Simulation summary

Calculations on an isolated slab with 6 metal-atom layers built from bulk P21/c ZrO$_2$ in the (001) orientation (with 1 HCl taken up on each face per 27 Å² cell) with one-shot HSE06 on r2SCAN+rVV10 orbitals and geometries (remark: not checked against measurements) yield a surface energy (mean of both faces, relative to the crystal and free HCl at 0 K) of 0.40 J/m2, an energy relative to the bulk monoclinic (P21/c) phase and free HCl at 0 K of 111.0 meV per cation and an energy change from the bare film (per HCl taken up, negative if favorable) of -1.807 eV.
With r2SCAN on r2SCAN+rVV10 geometries, we obtain for a vacuum-separated HfO$_2$ (112) slab containing 8 cation planes and constructed from the tetragonal structure (space group P42/nmc) (indexed on a 3.6 × 3.6 × 5.2 Å cell, with 1 HCl taken up on each face per 36 Å² cell) (remark: not checked against measurements; it may have no barrier to the lower form; only metastable) a surface energy (mean of both faces, relative to the crystal and free HCl at 0 K) of 0.59 J/m2, an energy relative to the bulk monoclinic (P21/c) phase and free HCl at 0 K of 314.8 meV per cation and an energy change from the bare film (per HCl taken up, negative if favorable) of -2.825 eV.
With LDA on r2SCAN+rVV10 geometries, we obtain for an isolated slab with 8 metal-atom layers built from bulk P21/c Hf$_{0.5}$Zr$_{0.5}$O$_2$ in the (110) orientation (Hf and Zr in alternate planes, with 2 H2O taken up on each face per 38 Å² cell) (remark: the same calculation in r2SCAN+rVV10 missed its lab check) a surface energy (mean of both faces, relative to the crystal and free H2O at 0 K) of 0.04 J/m2 and an energy change from the bare film (per H2O taken up, negative if favorable) of -1.911 eV.